Calculated properties

r²SCAN run on HfWRe2N6 (space group Amm2), (031) surface finished: surface formation energy = 2.7 J/m^2
r²SCAN run on AlTaO4 (space group P2/c), (11-1) surface plane finished: surface formation energy = 1.2 J/m^2
r²SCAN run on Mg2Ti3AlB12 (space group P6/mmm), (0001) surface finished: surface formation energy = 1.8 J/m^2
r²SCAN run on RhCu3Be4 (space group Im-3m), (110) surface plane finished: surface formation energy = 1.9 J/m^2
r²SCAN run on TiNiPd2 (space group P4/mmm), (111) surface, no spin finished: surface formation energy = 1.8 J/m^2
r²SCAN run on Hf2Ni2Sn (space group P42/mnm), (100) surface plane, treated as non-magnetic finished: surface formation energy = 2.0 J/m^2
r²SCAN+rVV10 run on RhIrS3 (space group R-3), (01-12) surface plane finished: surface formation energy = 1.2 J/m^2
r²SCAN run on ordered Cd0.5Zn0.5Sb0.5As0.5 (space group P21/c), (111) surface plane finished: surface formation energy = 0.5 J/m^2
r²SCAN+rVV10 run on Zn9Ga4Te11 (space group Pm), (110) surface finished: surface formation energy = 0.5 J/m^2
r²SCAN run on TiFe4Co4ZnGa2 (space group I-4m2), (101) surface finished: surface formation energy = 2.1 J/m^2
r²SCAN run on CdSc2O4 (space group Cmcm), (023) surface plane finished: surface formation energy = 1.2 J/m^2
r²SCAN+rVV10 run on (SF3)(BF4) (space group I23), (110) surface finished: surface formation energy = 0.0 J/m^2